Simulation summary

Task: estimate the HSE06, of the electrons alone, at long wavelengths result for RbScW2O8 (rubidium scandium tungsten oxide) in No. 164.
Answer: Δn 0.043 and optical index n 1.644

Task: estimate the r2SCAN meta-GGA result for Ni2P3S in No. 6.
Answer: ρ_calc 4.76 g/cm^3, energy relative to competing phases 34 meV atom⁻¹, cohesive energy (E_coh) 4.15 eV atom⁻¹ and total DOS at the Fermi energy 0.42 per eV per atom

Task: estimate the r²SCAN+rVV10 result for Na2CdCl4 (sodium cadmium chloride) in No. 55.
Answer: pressure dependence of the mean index of refraction d⟨n⟩/dP 12.46 10⁻³ per GPa, stress-optical constant C_max 7.5 per TPa, maximum acousto-optical figure of merit n⁶p²/(ρv³) for longitudinal sound waves 6.35 10⁻¹⁵ s³/kg and max. Brillouin FOM (n⁷p²/ρv) 131.7 10⁻⁹ m² s/kg

Task: estimate the r2SCAN meta-GGA result for Cs2TeO3 in No. 147.
Answer: average volume per atom 26.6 Å3/atom

Q: What does at 0 K, r²SCAN give for LiAlO2 (lithium aluminum oxide) in No. 92?
A: The maximum rij^S is 0.03 pm/V, the clamped (n³r)_max is 0.1 pm/V and the highest ratio of constant-strain n³r to relative permittivity along the field is 0.02 pm/V.

Q: What does r2SCAN meta-GGA give for ReAlSi in C2/m?
A: The E_form is -0.46 eV atom⁻¹.

Task: estimate the DFT (PBE) result for ThRuP (thorium ruthenium phosphide) in No. 194.
Answer: average volume per atom 19.7 Å3/atom

Q: What does phonons at Γ and the response to a field (r²SCAN) give for sulvanite-type Cu3VTe4 (temperature: 300, bands: hse06, carriers: electrons, doping: 19)?
A: The εs (AMSET input) is 10.9 and the effective PO phonon energy ħω_PO is 13 meV.

Q: What does r2SCAN meta-GGA give for damiaoite (PtIn2)?
A: The E_form is -0.61 eV atom⁻¹.

Task: estimate the r²SCAN+rVV10 result for MgMnI5 (magnesium manganese iodide) in No. 8.
Answer: average volume per atom 34.5 Å3/atom

Task: estimate the HSE06 hybrid DFT result for La2O2BrCl in P4mm.
Answer: computed min. direct gap 5.49 eV

Q: What does r²SCAN+rVV10 give for Li2PbSnS4 in I-42m?
A: The ρ_calc is 4.44 g/cm^3, the energy relative to competing phases is 19 meV atom⁻¹ and the cohesive energy (E_coh) is 3.71 eV atom⁻¹.

Q: What does a calculation of effective masses (r²SCAN on HSE06's structure, without spin-orbit coupling) give for zinc-blende CuBr?
A: The effective hole mass mh* along the direction of smallest mass is 1.43 mₑ, the maximum eigenvalue of the hole effective-mass tensor is 1.43 mₑ, the splitting between the top two valence bands at the VBM is 0.00 eV, the minimum energy separation to the next conduction band for states near the CBM is 5.00 eV, the closest approach in energy of the top valence band to the next lower band around the VBM is 0.00 eV and the larger of mean me* and mean mh* at the r²SCAN level is 1.43 mₑ.
When it is measured, the hole mass is 1.4 m_e (from emission band temperature shift, exciton-electron collision emission).

Q: What does r2SCAN meta-GGA give for intermetallic NaAgAl in No. 63?
A: The ρ_calc is 3.96 g/cm^3, the energy relative to competing phases is 12 meV atom⁻¹, the cohesive energy (E_coh) is 2.58 eV atom⁻¹ and the total DOS at the Fermi energy is 0.27 per eV per atom.

Task: estimate the HSE06 hybrid DFT result for Sb2SiS2F6 in No. 5.
Answer: computed min. direct gap 3.17 eV

Q: What does r2SCAN meta-GGA give for intermetallic Sr2Pd2Cd in No. 71?
A: The line resistivity at 8 nm linewidth and 300 K (square cross-section, r2SCAN) is 18.1 micro-ohm cm.